According to LDA, K2ZrF6 [P-31m] (remark: doubtful: it includes the strain energy of another functional's geometry) has an E_form of -3.59 eV per atom.